formula, space group, case, method, remark, result
amorphous phase of In-Ga-Zn-O with 1:1:2 cation stoichiometry, -, "O atom (bonded to 1 In and 3 Zn at 1.88 to 2.38 Å), defect-free, quenched sample 6", HSE06 on r2SCAN geometries, such values missed their lab check; a learned potential made the glass, quadrupole coupling C_Q of ¹⁷O 1.17 MHz
3C-silicon carbide, -, "cadmium substituting for silicon, charge +1, 3 unpaired electrons, no free-carrier scattering, 1e20 defects/cm³", PBEsol (partly with r2SCAN force constants) + T-matrix and Boltzmann transport, "the same calculation in r2SCAN missed its lab check on dopants that give free carriers; the defect's scattering is probably a little low; leaves out scattering by the defect's spin or reorientation; from a small supercell, whose images affect the defect strongly; sensitive to a small gap between the defect's levels", mean phonon-defect scattering rate from the force-constant change alone (2 THz) 0.32 ns⁻¹; mean phonon-defect scattering rate from the force-constant change alone (3 THz) 1.7 ns⁻¹; mean phonon-defect scattering rate from the force-constant change alone (4 THz) 6.3 ns⁻¹; mean phonon-defect scattering rate from the force-constant change alone (6 THz) 82 ns⁻¹; mean phonon-defect scattering rate from the force-constant change alone (8 THz) 140 ns⁻¹; mean phonon-defect scattering rate from the force-constant change alone (12 THz) 82 ns⁻¹
gas-phase dissociation Ir(NMe2)3 → Ir(NMe2)2 + NMe2, -, -, ωB97M-V//ωB97X-D3(BJ), not checked against measurements, bond dissociation energy at 0 K 2.89 eV
the gas-phase reaction Ta((CH3)3CN)(N(CH3)2)3 → Ta((CH3)3CN)(CH3NCH2)(N(CH3)2) + HN(CH3)2, -, -, rev-vdW-DF2//PBE0-D3(BJ), the same calculation in ωB97M-V missed its lab check on main-group barriers; the saddle lies below the separated products, activation enthalpy at 298 K (one step) 141.9 kJ/mol
scission of surface-bound SiH3N(CH3)2 into surface-bound N(CH3)2 and SiH3 on the Co/Si termination of CoSi(100), -, -, rev-vdW-DF2, not checked against measurements, reaction energy (each species adsorbed separately) -0.02 eV
HfF4(100), -, "reaction Hf(acnac)* + 3 F* → Hf vacancy + HfF3(acnac)(g) (acnac = 4-iminopent-2-en-2-olate) at a top Hf atom (originally bonded to 6 F), 1.52 nm² cell", HSE06-D3(BJ)//r2SCAN+rVV10, not checked against measurements, desorption energy of the etch product 4.14 eV
Ta substituting for one Ni atom at a depth of 4.2 Å in Al/Ni-terminated NiAl(110), -, -, RPBE on rescaled rev-vdW-DF2 geometries, the same calculation in rev-vdW-DF2 missed its lab check on pure metals, "substitution energy (Ta taken from solid Ta, Ni returned to ferromagnetic solid Ni) 2.45 eV"
the fourth transition state in the aqueous cleavage of the Si-N bond of Si(NH2)3-NH2 (a cluster model of silicon nitride) by HF with H3O⁺, -, "3 further explicit waters, etchant at 1 mol/L, its parts already together, associative path; at this point: Si-F forms", B3LYP-D4/C-PCM, -, Si-N distance (bond to the leaving group) 1.714 Å; magnitude of the imaginary frequency 143 cm-1; Si-F distance (forming bond) 2.462 Å; angle between the forming bond and the bond to the leaving group 175 degrees
"O-transfer step from adsorbed CCCH2CH(O)O to the W(110) surface, CCCH2CH(O)O* → CCCH2CHO* + O*", -, -, harmonic transition-state theory on rev-vdW-DF2, this method missed its lab check on barriers, "log10 of the forward rate constant in s⁻¹ (200 °C) 8.4; log10 of the forward rate constant in s⁻¹ (300 °C) 9.3; log10 of the forward rate constant in s⁻¹ (400 °C) 10.0; log10 of the backward rate constant in s⁻¹ (300 °C, per site at unit coverages) 1.2"
trigonal Ni2In3, "P-3m1, trigonal", r2SCAN structure, LAK, -, ballistic conductance per area (across the (0001) plane) 0.405 ×10¹⁵ S/m²; ballistic conductance per area (across the (10-10) plane) 0.527 ×10¹⁵ S/m²; ballistic conductance per area (across the (11-20) plane) 0.517 ×10¹⁵ S/m²; ballistic conductance per area (across the (10-11) plane) 0.498 ×10¹⁵ S/m²
zinc-blende GaAs, F-43m, "Br on As's site, charge +2, no free-carrier scattering", PBEsol (partly with r2SCAN force constants) + T-matrix and Boltzmann transport, the same calculation in r2SCAN missed its lab check on dopants that give free carriers; the defect's scattering is probably a little low, lattice thermal conductivity at 300 K (1e17 defects/cm³) 35.9 W/(m K); lattice thermal conductivity at 300 K (1e18 defects/cm³) 35.6 W/(m K); lattice thermal conductivity at 300 K (1e19 defects/cm³) 32.9 W/(m K); lattice thermal conductivity at 300 K (1e20 defects/cm³) 21.9 W/(m K); lattice thermal conductivity at 300 K (1e21 defects/cm³) 9.06 W/(m K)
Ru(0001) with one hcp-bound O atom per four top-layer Ru atoms (2×2 periodicity), -, "C atom (in C2H5; bonded to 2 H and C, and to 2 Ru of the surface) of the adsorbed product of the step ZnEt2 → ZnEt* + Et*, coverage 0.99 per nm²", PBEsol ΔSCF on r2SCAN+rVV10 geometries, "its lab check passed, but had no case like this; the product may have lower forms", "core-level C 1s binding energy (from the Fermi level, calibrated to one measured line) 283.95 eV"
hexagonal aluminum nitride, "P6_3mc, hexagonal", "Al vacancy at the a-type threading edge dislocation, Burgers vector 1/3⟨11-20⟩, line along [0001], glide plane (1-100), core structure: 4 ring, one defect per 10.0 Å of line", DFT (r2SCAN), not checked against measurements, "transition level above the bulk valence band (-1/-2, in the bulk) 1.90 eV; transition level above the bulk valence band (-2/-3, in the bulk) 2.48 eV"
wurtzite zinc oxide, -, "complex formed by sulfur substituting for oxygen and the zinc self-interstitial, charge +2, atom: S with 5 Zn at 2.28 to 2.40 Å, part of the defect", HSE06 ΔSCF on r2SCAN geometries, "such values missed their lab check, which had only other elements", core-level S 2p binding-energy shift (relative to S on O's site at charge 0) 1.33 eV
hexagonal SnNb3S6, "P6_322, hexagonal", r2SCAN structure, r2SCAN + Boltzmann transport with a constant mean free path, this method missed its lab check; so anisotropic that a polycrystal's value can lie far from the mean, ordinary weak-field Hall coefficient at 295 K (negative if electron-like) (field along a) 8.30 ×10⁻¹⁰ m³/C; ordinary weak-field Hall coefficient at 295 K (negative if electron-like) (field along c) 15.5 ×10⁻¹⁰ m³/C; ordinary weak-field Hall coefficient at 295 K (negative if electron-like) (averaged over directions) 10.7 ×10⁻¹⁰ m³/C
Si (Fd-3m) doped with 1.85 at.% substitutional Ge (9.2×10²⁰ cm⁻³), -, "periodic array of neutral dopants, at the undoped r2SCAN lattice", DFT (r2SCAN), -, mean linear lattice strain if the cell were freed 0.070 %; linear lattice strain per dopant density 0.76 Å³